Crystal & Case & Theory & Remark & Result \\
\hline
a Si dangling bond (backed by three O) near the interface of SiO2 on Si0.75Ge0.25(110) strained to Si & 4.3 Å into the amorphous SiO2 from interface 2, total charge 0, reaction: Si-H + H′2 → Si-H′ + HH′ & HSE06 + transition-state theory with a kT/h prefactor & one path at one site in one model; this method missed its lab check & lg(k_f/s⁻¹), ZPE-corrected, at 125 °C -19.7; lg(k_f/s⁻¹), ZPE-corrected, at 400 °C -6.2; common logarithm of the zero-point-corrected back-reaction rate in s⁻¹ at 125 °C -18.3; common logarithm of the zero-point-corrected back-reaction rate in s⁻¹ at 400 °C -5.3 \\
O3≡Si• dangling bond near the SiO2/Si(001) interface & 3.1 Å into the amorphous SiO2 from interface 1, total charge 0, reaction: Si• + HF → Si-F + H & HSE06 + transition-state theory with a kT/h prefactor & one path at one site in one model; not checked against measurements & lg(k_f/s⁻¹), ZPE-corrected, at 125 °C 3.1; lg(k_f/s⁻¹), ZPE-corrected, at 400 °C 7.4 \\